[DFT-r2SCAN] TiNb5C6 (space group C2/m), dilute Ga solute: solution energy of Ga = 2.71 eV, heat of solution of gallium at its solubility limit = 2.74 eV, volume change per Ga solute atom = 0.9 Å³